DFT results

- interstitial C near the interface of SiO2 on the polar faces of 4H-SiC, 0.6 Å into the amorphous SiO2 from interface 2, the C face, (000-1), of 4H-SiC against SiO2, bonded to 1 C + 2 O at charge +2, bonded to 1 C + 1 H + 1 O + 1 Si at charge -2: hybrid DFT (HSE06) (remark: one site in one model; one charge is only metastable; includes a wider rearrangement of the stack; this method missed its lab check) Franck–Condon level for +1 → 0 above the valence band top of 4H-SiC 0.78 eV, relaxation energy after the vertical transition from charge +1 to 0 0.80 eV, total mass-weighted displacement, +1/0 1.2 amu^½ Å